Computed values

We ran r2SCAN on Sc2Ti2SiGe [Imma] and found that its average distance between Ge and its 9 nearest neighbours is 2.784 Å. We ran r2SCAN on Pd2Pt2Ni4SiGe3 [Pm] and found that its average distance between Ge and its 9 nearest neighbours is 2.504 Å and its average distance between Si and its 9 nearest neighbours is 2.445 Å. When ordered ZrPtSi₀.₅Ge₀.₅ [Pmn2₁, no. 31] is calculated with r2SCAN, the average distance between Ge and its 9 nearest neighbours is 2.713 Å. When GePtSiTi₂ [Pmc2₁, no. 26] is calculated with r2SCAN, the average distance between Ge and its 9 nearest neighbours is 2.613 Å. We ran r2SCAN on ScNbFeGe2 [C2/m] and found that its average distance between Ge and its 9 nearest neighbours is 2.671 Å. When ordered Sr₀.₅Ca₁.₅Si₀.₂₅Ge₀.₇₅ [Pm, no. 6] is calculated with HSE06, the average distance between Ge and its 9 nearest neighbours is 3.267 Å and the average distance between Si and its 9 nearest neighbours is 3.250 Å. We ran r2SCAN on GeNi₂RhSc₃Si₂ [Pm, no. 6] and found that its average distance between Ge and its 9 nearest neighbours is 2.665 Å and its average distance between Si and its 9 nearest neighbours is 2.587 Å. When ordered Nb₂WSi₀.₅Ge₁.₅ [Amm2, no. 38] is calculated with r2SCAN, the average distance between Ge and its 9 nearest neighbours is 2.648 Å. When ordered Sr₀.₅Ca₁.₅Si₀.₅Ge₀.₅ [Pm, no. 6] is calculated with HSE06, the average distance between Ge and its 9 nearest neighbours is 3.261 Å and the average distance between Si and its 9 nearest neighbours is 3.254 Å.